First-principles data

1. 3C-SiC (F-43m), As on Si's site, in the growth that favours it most, with chemical potentials relative to the elements of 0 eV for As and -0.59 eV for Si: r²SCAN with HSE06 band edges + a hydrogenic model with r²SCAN's band mass (remark: not checked against measurements) energy of formation for net charge 0 with the electron chemical potential at the VBM 2.25 eV
2. AlAs4In3 (P-43m), Ti at the In position (TiIn), an ordered alloy, in the growth that favours it most, with chemical potentials relative to the elements of -1.46 eV for Ti and 0 eV for In: r²SCAN+rVV10 with HSE06 band edges (remark: not checked against measurements) energy of formation for net charge +1 with the electron chemical potential at the VBM 0.89 eV, energy of formation for net charge 0 with the electron chemical potential at the VBM 1.60 eV, energy of formation for net charge -1 with the electron chemical potential at the VBM 2.99 eV, energy of defect formation with the Fermi level at the gap centre 1.41 eV
3. cubic yttrium(III) oxide, Cu interstitial (Cu_{i}), with the pure elements as reservoirs: DFT-HSE06 (remark: a lower state may be missing; the guest may have taken a host atom's site; not checked against measurements) energy of formation for net charge -1 with the electron chemical potential at the VBM 8.48 eV
4. Al7GaN8 (Cm), Zn at the Ga position (ZnGa), an ordered alloy, in the growth that favours it most, with chemical potentials relative to the elements of 0 eV for Zn and -0.27 eV for Ga: r²SCAN with HSE06 band edges (remark: not checked against measurements) energy of formation for net charge -1 with the electron chemical potential at the VBM 3.77 eV, energy of defect formation with the Fermi level at the gap centre 1.15 eV
5. diamond-cubic Ge (Fd-3m), B on Ge's site, in the growth that favours it most, with chemical potentials relative to the elements of -0.02 eV for B and 0 eV for Ge: r²SCAN with HSE06 band edges + a hydrogenic model with r²SCAN's band mass (remark: an unsure finite-size correction; not checked against measurements) energy of formation for net charge 0 with the electron chemical potential at the VBM 1.08 eV
6. zinc-blende indium monoantimonide (F-43m), B interstitial (B_{i}), in the growth that favours it most, with chemical potentials relative to the elements of 0 eV for B: r²SCAN+rVV10 with HSE06 band edges (remark: an unsure finite-size correction; a lower state may be missing; the defect may not keep this charge in a larger cell; not checked against measurements) energy of formation for net charge +3 with the electron chemical potential at the VBM 4.17 eV, energy of formation for net charge +2 with the electron chemical potential at the VBM 3.72 eV
7. 2H-molybdenum(IV) sulfide, C at the Mo position (CMo), in the growth that favours it most, with chemical potentials relative to the elements of 0 eV for C and -2.97 eV for Mo: r²SCAN+rVV10 with HSE06 band edges (remark: the defect may not keep this charge in a larger cell; not checked against measurements) energy of formation for net charge +2 with the electron chemical potential at the VBM 5.75 eV
8. rutile TiO2 (P42/mnm), interstitial Cu, in the growth that favours it most, with chemical potentials relative to the elements of 0 eV for Cu: r²SCAN with HSE06 band edges + a polaron self-interaction correction (remark: a lower state may be missing; not checked against measurements) energy of formation for net charge 0 with the electron chemical potential at the VBM 2.65 eV
9. Al7BN8 (Cm), vanadium (V, which isn't a vacancy) on Al's site, an ordered alloy, on the 4b site with 4 N neighbours at a mean 1.90 Å, with the pure elements as reservoirs: DFT-HSE06 (remark: a hybrid suits this metal reservoir poorly; not checked against measurements) energy of formation for net charge -2 with the electron chemical potential at the VBM 10.03 eV
10. wurtzite GaN (P63mc), interstitial Ru, in the growth that favours it most, with chemical potentials relative to the elements of -0.79 eV for Ru: r²SCAN with HSE06 band edges (remark: a lower state may be missing; the defect may not keep this charge in a larger cell; not checked against measurements) energy of formation for net charge -2 with the electron chemical potential at the VBM 16.51 eV
11. monoclinic zirconium oxide (P21/c), Fe interstitial (Fe_{i}), with the pure elements as reservoirs: DFT-HSE06 (remark: a lower state may be missing; a hybrid suits this metal reservoir poorly; not checked against measurements) energy of formation for net charge 0 with the electron chemical potential at the VBM 3.59 eV, energy of formation for net charge -1 with the electron chemical potential at the VBM 8.48 eV
12. cubic boron nitride, Ta interstitial (Ta_{i}), with the pure elements as reservoirs: DFT-HSE06 (remark: a lower state may be missing; the guest may have taken a host atom's site; a hybrid suits this metal reservoir poorly; not checked against measurements) energy of formation for net charge +4 with the electron chemical potential at the VBM 11.79 eV